First-principles data

[PET-OMAD-S (machine-learned potential)] Al3Cu2 (P-1, #2), V_Cu[0], Cu-rich limit, 35-atom supercell: defect formation energy = 0.86 eV
[SevenNet-0+D3(BJ) (machine-learned potential)] InYSc2O6 (R3, #146), Sc_i[0], supercell size: 40 atoms, reference: pure elements: defect formation energy = -0.03 eV
[r²SCAN] LT-PtTiGe, V_Ti[0], supercell size: 24 atoms, reference: pure elements (remark: doubtful: it includes the strain energy of another functional's geometry): defect formation energy = 4.53 eV
[r²SCAN] YB6 (Pm-3m, #221), V_Y[0], Y-rich limit, 28-atom supercell (remark: doubtful): defect formation energy = 2.96 eV
[rev-vdW-DF2] WSeS (P-3m1, #164), V_S[0] (site 1 of 2), supercell size: 36 atoms, reference: pure elements (remark: doubtful: it includes the strain energy of another functional's geometry): defect formation energy = 3.64 eV
[AM05] AuAg9InSn (P4mm), neutral Ag vacancy (next to 8 Ag and 4 Au), 24-atom cell, from the pure elements (remark: doubtful: it includes the strain energy of another functional's geometry): defect formation energy = 1.26 eV
[PBEsol] Mo4SSeTe6, V_Te[0] (site 3 of 6) in a sheet, supercell size: 24 atoms, reference: pure elements: defect formation energy = 1.74 eV
[LDA] rock-salt PbTe, Li_i[0], Pb-rich limit, 32-atom supercell (remark: doubtful: it includes the strain energy of another functional's geometry): defect formation energy = -0.50 eV
[PET-MAD-S 1.6 (machine-learned potential)] TaAgS3 (Cmcm, #63), V_Ta[0], supercell size: 30 atoms, reference: pure elements: defect formation energy = 5.72 eV
[MACE-MPA-0 (machine-learned potential)] Al2B3N5 (R3m, #160), V_Al[0] (site 1 of 2), supercell size: 40 atoms, reference: pure elements: defect formation energy = 5.10 eV
[PBEsol] InGaAs2 (P3m1), neutral As interstitial, 36-atom cell, from the pure elements: defect formation energy = 2.10 eV
[r2SCAN+D4] ordered Hg0.25Zn0.75S (Pm, #6), V_Zn[0] (site 3 of 3), 32-atom supercell at +2% equibiaxial strain in (010) ({11-20} in the parent's Miller-Bravais indices), pure elements as reservoirs: defect formation energy = 4.31 eV
[MACE-MPA-0 (machine-learned potential)] Al2Zr4CO (P-3m1, #164), V_C[0], supercell size: 32 atoms, reference: pure elements: defect formation energy = 2.76 eV
[rSCAN] ordered GeS0.25Te0.75 (Pm, #6), Te_Ge[0] (site 4 of 4), supercell size: 32 atoms, reference: pure elements (remark: doubtful: it includes the strain energy of another functional's geometry): defect formation energy = 1.06 eV
[TPSS] Ni3Si (Pm-3m, #221), H_i[0], Si-rich limit, 32-atom supercell (remark: doubtful: it includes the strain energy of another functional's geometry): defect formation energy = -0.12 eV
[PET-MAD-S 1.6 (machine-learned potential)] HfTe2 (P-3m1, #164), F_i[0], Hf-rich limit, 27-atom supercell (remark: doubtful: it includes the strain energy of another functional's geometry): defect formation energy = -2.03 eV
[WC] La2SrP2Cl2 (Cc, #9), P_i[0], supercell size: 28 atoms, reference: pure elements (remark: doubtful: it includes the strain energy of another functional's geometry): defect formation energy = 1.36 eV
[MACE-MPA-0 (machine-learned potential)] tungstenite (WS2) (P63/mmc, #194), V_W[0], W-rich limit, 24-atom supercell (remark: doubtful: it includes the strain energy of another functional's geometry): defect formation energy = 4.62 eV
[PBE] ZnIr2Si2 (P-3m1, #164), V_Ir[0], supercell size: 30 atoms, reference: pure elements: defect formation energy = 1.62 eV
[PBE+D3(BJ)] SbI3 (P-31m), neutral Li interstitial, 24-atom cell, I-rich: defect formation energy = -1.07 eV
[MACE-MPA-0 (machine-learned potential)] LaB6 (Pm-3m), neutral B interstitial, 28-atom cell, B-rich: defect formation energy = 3.53 eV
[LDA] orthorhombic TiLiPO5, V_O[0] (site 1 of 4), supercell size: 32 atoms, reference: pure elements: defect formation energy = 5.02 eV
[PET-OMat-S (machine-learned potential)] Ga3AlO6 (R3), neutral Ga-on-Al antisite, 40-atom cell, from the pure elements: defect formation energy = 3.03 eV
[SevenNet-0 (machine-learned potential)] SnGe2 (P3m1, #156), V_Sn[0] (site 2 of 2), Ge-rich limit, 24-atom supercell: defect formation energy = 0.90 eV
[PBE+D3(BJ)] ZrSn4S10 (P-3m1), neutral Sn interstitial, 45-atom cell, from the pure elements: defect formation energy = 0.63 eV
[PBEsol] SnZrHf2O8 (Pmmm, #47), V_O[0] (next to 2 Hf and 1 Zr), supercell size: 24 atoms, reference: pure elements: defect formation energy = 6.99 eV
[PBEsol] ordered Sn0.25Ge0.375Si0.375 (Pm, #6), Si_i[0], supercell size: 32 atoms, reference: pure elements (remark: doubtful: it includes the strain energy of another functional's geometry): defect formation energy = 2.44 eV
[PBE] WGe2 (I4/mmm, #139), V_W[0], W-rich limit, 27-atom supercell: defect formation energy = 1.22 eV
[r2SCAN+rVV10] AlB2-type YB2 (P6/mmm, #191), V_Y[0], Y-rich limit, 24-atom supercell (remark: doubtful: it includes the strain energy of another functional's geometry): defect formation energy = 4.94 eV
[PBEsol] rock-salt ZrN (Fm-3m), neutral H interstitial, 32-atom cell, Zr-rich: defect formation energy = 1.32 eV
[AM05] tetragonal TiPbO3 (P4mm, #99), V_Pb[0], in-plane strain: +2% biaxial, plane: (001), cell size: 40 atoms, μ_i = μ_i(pure element) (remark: doubtful: it includes the strain energy of another functional's geometry): defect formation energy = 4.34 eV
[SevenNet-l3i5+D3(BJ) (machine-learned potential)] Al2Ga2As3Sb (R3m, #160), V_As[0] (next to 4 Al), supercell size: 32 atoms, reference: pure elements: defect formation energy = 3.48 eV